silicon-I, complex formed by substitutional Zn and substitutional Zn, charge -1, spin 1/2, about C2h symmetry, nucleus: Si with 1 Zn at 2.33 Å and 3 Si at 2.33 to 2.36 Å, 4.02 Å from the atom with the most spin, mean of 2 alike
functional: PBEsol on HSE06 geometries
remark: probably depends on the cell's size
net spin on the atom (in its Voronoi cell): 0.004 electrons